Computed values

surface reaction CH<sub>2</sub>C(CH<sub>2</sub>)CH<sub>2</sub>O(ads) + O(ads) → CH<sub>2</sub>C(CH)CH<sub>2</sub>O(ads) + OH(ads) on Ru(10-15) / rev-vdW-DF2 / transition-state C–H bond length for the bond being broken: 1.45 Å / hydrogen-oxygen distance in the activated complex (bond being formed): 1.38 Å / abs(ν<sub>imag</sub>) at the TS, rigid slab: 1657 cm-1 / net adsorbate charge at the transition state from Bader analysis: -1.69 e / ZPE(TS) − ZPE(reactant state): -0.22 eV